RPBE at r2SCAN's lattice gives C on Al's site next to F on O's site in α-Al2O3 [R-3c] (charge 0, C1 symmetry) a mean distance from C to 3 O neighbours (for the defect's C) of 1.507 Å and a mean distance from F to 2 Al neighbours (for the defect's F) of 1.865 Å.

DD-PBE0 gives one F atom replacing one O atom in amorphous In-Ga-Zn oxide (In:Ga:Zn atomic ratio 1:3:6) (remark: a learned potential made the glass; not checked against measurements) a standard deviation over sites of the reaction energy of filling the O vacancy (from ½F2, charge 0 when empty and +1 when filled, Fermi level at the conduction band minimum) of 0.34 eV and a standard deviation over sites of the reaction energy of filling the O vacancy (from ½F2, charge +2 when empty and +1 when filled, Fermi level at the conduction band minimum) of 0.36 eV.